DFT results

Compound, Symmetry, Method, Formation enthalpy [eV/atom]
Ir₂VSc, I4/mmm, DFT (PBE), -0.5
defect chalcopyrite Ga₂HgSe₄, -, HSEsol, -0.6